First-principles data

[hybrid DFT (HSE06)] HfO2 (space group Pca21), interstitial W: minimum W–O interatomic distance in charge state 0 = 2.08 Å
[DD-RSH-CAM] ZrO₂ (space group P4₂/nmc, No. 137), tungsten dopant on a zirconium site (WZr): minimum W–O interatomic distance in charge state +2 = 1.81 Å, off-center displacement of W (charge state +2) = 0.22 Å, minimum W–O interatomic distance in charge state +1 = 1.86 Å, off-center displacement of W (charge state +1) = 0.19 Å, minimum W–O interatomic distance in charge state 0 = 2.02 Å, off-center displacement of W (charge state 0) = 0.00 Å